Computed values

Task: estimate the DFT-PBEsol result for Ar_i in Si-I (charge-neutral).
Answer: distance from Ar to Si (the 4 nearest Si) 2.53 Å, stretching force constant between Ar and Si (the 4 nearest Si) 4.4 eV/Å², distance from Ar to Si (the 5th to 10th nearest Si) 2.80 Å and stretching force constant between Ar and Si (the 5th to 10th nearest Si) 2.8 eV/Å²